Simulation summary

At the GGA-PBEsol level, ordered Sc0.5In0.5N in R-3m (biaxial ε_∥ = -0.8%, (0001) plane) shows an energy relative to the unstrained cell of 2.128 meV/atom and a mean in-plane stress, positive in tension of -3.650 GPa.
At the GLLB-SC level, a two-dimensional structure of In3GaSe3S (+2.4% in-plane biaxial strain) shows an electron effective mass of 0.21 m_e.